## wurtzite GaN (P63mc), Fe on Ga's site next to Li on Ga's site, charge -2, spin 5/2, about Cs symmetry, nucleus: N with 1 Fe at 1.88 Å, 2 Ga at 1.88 Å and 1 Li at 2.08 Å, 1.88 Å from the atom with the most spin
r2SCAN on HSE06 geometries results
remark: in a test radical the isotropic part was over 25% off the all-electron value
isotropic ¹⁴N hyperfine coupling a: 7.04 MHz
axial ¹⁴N hyperfine coupling b (A∥ = a + 2b): 0.91 MHz

## aluminum nitride, B_Al–Zr_Al pair, charge -1, spin 1, about Cs symmetry, nucleus: N with 3 Al at 1.83 to 1.85 Å and 1 Zr at 2.40 Å, 2.4 Å from the atom with the most spin
DD-PBE0 on HSE06 geometries results
remark: sensitive to the k-mesh
isotropic ¹⁴N hyperfine coupling a: 3.10 MHz
axial ¹⁴N hyperfine coupling b (A∥ = a + 2b): -0.83 MHz
quadrupole coupling eQVzz/h of ¹⁴N: 0.18 MHz
net spin on the atom (in its Voronoi cell): 0.101 electrons

## h-BN (P63/mmc), B on N's site next to N on B's site, at the measured lattice, charge -1, spin 1/2, about C1 symmetry, nucleus: N with 3 B at 1.43 to 1.47 Å, 2.6 Å from the atom with the most spin
DD-PBE0 on HSE06 geometries results
remark: this charge is never the stable one
isotropic ¹⁴N hyperfine coupling a: -3.87 MHz
axial ¹⁴N hyperfine coupling b (A∥ = a + 2b): -0.46 MHz
quadrupole coupling eQVzz/h of ¹⁴N: -0.80 MHz
net spin on the atom (in its Voronoi cell): 0.000 electrons